Simulation summary

[DFT-HSE06] ordered LiMg0.5Zn0.5N(11-20) surface [R3m], slab thickness = 8.7 Å: mean nearest-neighbour distance = 2.056 angstrom, film thickness t from the outermost nuclear positions = 7.870 angstrom, shortest interatomic distance = 1.989 angstrom
[optB88-vdW] B1 Cu1 Ir1 [Fdd2]: DOS within ~0.4 eV of E_F = 0.228 states/eV per atom
[v2-sregTM] ordered Hf0.75Ti0.25Se1.25Te0.75 [P3m1]: DOS within ~0.4 eV of E_F = 0.283 states/eV per atom
[MACE-MPA-0 (machine-learned potential)] Ba3 O6 Y2 [I4/mmm]: formation energy from the elements = -3.08 eV/atom
[DFT-PBEsol] FeZnO3 [R-3], In substituting for Zn, 1 in 8: DOS within ~0.4 eV of E_F = 0.540 states/eV per atom, spin polarization around the Fermi energy = -97.77 %, total spin moment per cell = 15 μ_B, maximum site-projected spin moment = 1.550 μ_B
[DFT-PBEsol] O6 Ta2 V1 [Cm]: formation energy from the elements = -2.71 eV/atom
[DFT-PBEsol] Al1 As3 In5 Sb3 [Amm2], v_In× (5-fold site), supercell size: 24 atoms, reference: pure elements (remark: doubtful): defect formation enthalpy ΔH_f = 0.56 eV
[optB88-vdW] CdHg2S3 [C2], neutral Cu interstitial, 24-atom cell, from the pure elements (remark: doubtful: it includes the strain energy of another functional's geometry): defect formation enthalpy ΔH_f = 1.16 eV